DFT results

Crystal  Case  Theory  Remark  Binding energy (positive if bound) relative to interstitial H 6.4 Å into the amorphous SiO2 (Fermi level at the CBM of orthorhombic HfO2) [eV]
an O vacancy with added H near the interface of orthorhombic HfO2(100) on amorphous SiO2  0.3 Å into the orthorhombic HfO2 from interface 1  HSE06  one site in one model; includes a wider rearrangement of the stack; not checked against measurements  -0.02